Simulation summary

With r2SCAN+rVV10, we obtain for SnTiS$_{2}$ (0001) (P-3m1) a workfunction of 5.73 eV.
With r2SCAN+rVV10, we obtain for vanadyl arsenate (001) (P4/n) a semilocal ionization energy of 9.10 eV and an electron affinity χ from a semilocal functional of 6.75 eV.
With r2SCAN+rVV10, we obtain for Co$_{4}$LaK$_{2}$Ge$_{4}$ (I4/mmm) an E$_{compound}$ − E$_{competing}$ phases of 106 meV per atom and a total DOS at the Fermi energy of 0.38 per eV per atom.
With DFT (r2SCAN), we obtain for Ti$_{3}$FrO$_{6}$ (P2$_{1}$/m) (remark: the magnetic order is undecided) a maximum local magnetic moment of 0.51 Bohr magnetons, a net magnetization of 0.04 T, a magnitude of the spin polarisation P at the Fermi energy of 8 % and an energy gain of the FM state over the most stable alternative spin configuration of 4 meV per magnetic atom.
With DFT (r2SCAN), we obtain for cubic double perovskite barium magnesium tungstate (111) a γ$_{surf}$ of 1.24 J/m^2.
With RPBE against the same mixture relaxed again, we obtain for Y2Hf3Te2 (I4/mmm) (compare: mixture) a RPBE formation energy with respect to the mixture of competing phases of 69 meV per atom.
With hybrid DFT (HSE06), we obtain for PbLi$_{2}$TeO$_{6}$ (P312) a theoretical band gap of 1.96 eV.
Calculations on TlPSeS$_{2}$ (010) (Immm) with r2SCAN+rVV10 yield a γ$_{surf}$ of 0.27 J/m^2.
With DFT (r2SCAN), we obtain for CoBe2 (Cmmm) a shear modulus μ of 115 GPa and a tensile modulus of 276 GPa.
With the study of doping limits (r2SCAN, against HSE06's band edges), we obtain for GeSi$_{6}$C$_{7}$ (R3) an E$_{pin}$(p-type) − E$_{VBM}$ of -0.43 eV, an upper limit of the Fermi level under n-type doping, measured down from the CBM of -1.78 eV and a larger of the doping-limit offsets E$_{C}$ − E$_{lim}$(n) and E$_{lim}$(p) − E$_{V}$ of -0.43 eV.
Calculations on Mg2AsBr (I-42d) with DFT (r2SCAN) yield a shear modulus μ of 10 GPa and a tensile modulus of 27 GPa.
Calculations on PtLuB$_{3}$ (Cmcm) with DFT (r2SCAN) yield a ρ of 12.45 g/cm^3, an E$_{compound}$ − E$_{competing}$ phases of 184 meV per atom, an atomization energy per atom of 6.24 eV/atom and a total DOS at the Fermi energy of 0.10 per eV per atom.